When a bilayer of ZrSSe (S-Zr-Se from the bottom) on PtSe2 sliding from AbC AcB to AbC BaC stacking (sites lettered from the bottom, anions in capitals, strained to a common lattice) is calculated with rev-vdW-DF2 (remark: not checked against measurements), the a is 3.713 Å, the change in the electrostatic potential offset (upper vacuum plateau minus lower) is -110.0 mV and the switchable 2D polarization (half the absolute change in out-of-plane dipole moment per unit area) is 0.487 pC/m.
When a 4-layer GaSe slab stacked AbbA BaaB AbbA BaaB from bottom to top (stacking order: bottom → top, anions: uppercase) is calculated with r2SCAN+rVV10, the in-plane lattice parameter a constrained to the monolayer value is 3.751 Å.
We ran r2SCAN+rVV10 on a 0°-aligned MgBr2-on-ZrSe2 heterobilayer shifting laterally from AbC AbC to AbC BcA registry (atomic planes listed from the bottom, A/B/C for anions, layers strained to share one in-plane unit cell) (remark: not checked against measurements) and found that its a is 3.802 Å, its biaxial lattice strain on ZrSe2 is 0.28 %, its biaxial lattice strain on MgBr2 is -0.48 %, its change in the electrostatic potential offset (upper vacuum plateau minus lower) is -50.0 mV, its switchable 2D polarization (half the absolute change in out-of-plane dipole moment per unit area) is 0.222 pC/m and its E_b in AbC AbC stacking is 13.59 meV/Å².
When a parallel bilayer of CdI2-type ZnBr2 on PtSe2 sliding from AbC AbC to AbC BcA stacking (atomic planes listed from the bottom, A/B/C for anions, layers strained to share one in-plane unit cell) is calculated with rev-vdW-DF2 (remark: not checked against measurements), the a is 3.725 Å, the change in the electrostatic potential offset (upper vacuum plateau minus lower) is -65.9 mV and the switchable 2D polarization (half the absolute change in out-of-plane dipole moment per unit area) is 0.292 pC/m.